Computed values

According to HSE, trigonal NaKCsSb (space group P-3m1, #164) has a calculated smallest direct gap of 0.964 eV.